| compound | space group | functional | remark | alloy formation energy referenced to the Fm-3m phases of iron and cobalt [meV/atom] |
|---|---|---|---|---|
| Fe7Co | Fm-3m | AM05 | doubtful: it includes the strain energy of another functional's geometry | 17.07 |